DFT results

compound & symmetry & case & experiment & method & remark & result \\
\hline
(311) body-centered cubic V surface & - & 5.9 Å film & V (bcc, Im-3m): mean surface energy 2.5 J/m² & GGA-PBEsol & doubtful: it includes the strain energy of another functional's geometry & surface energy 3.17 J m⁻² \\
brookite TiO2 & Pbca & (010) surface, 9.3 Å film & TiO2 (phase not stated): ionisation energy 7.3 eV & GGA-PBE & - & E_vac − E_VBM 7.89 eV \\
PtSn2SSe5 & Cm, No. 8 & 2D sheet, 2 layers & - & r²SCAN+D3(BJ) & - & computed min. direct gap 1.538 eV \\
(11-20) LiBC surface & P6_3/mmc, No. 194 & 8.2 Å film & - & DFT-LDA & - & electron affinity (EA) 3.68 eV \\